Calculated properties

We ran a learned potential, harmonic, on a structure that the potential relaxed and DFT didn't on PbMgGe2O6 (R-3, #148) and found that its lowest Γ-point optical phonon frequency from a machine-learned potential (negative if imaginary) is 54 1/cm, its highest zone-centre mode wavenumber from an ML force field neglecting LO/TO splitting is 757 1/cm, its minimum phonon frequency over cell-doubling q-points with a machine-learned interatomic potential (negative values denote imaginary frequencies) is 19 1/cm, its imaginary soft-mode frequency from an ML potential (most negative value, 0 if none) is 0 1/cm, its maximum phonon frequency (machine-learning potential) is 955 1/cm and its average phonon frequency from a machine-learning interatomic potential is 404 1/cm.
We ran HSE06 on LiLuWO5 (P21/c) and found that its magnetization M is 0.00 μB/atom.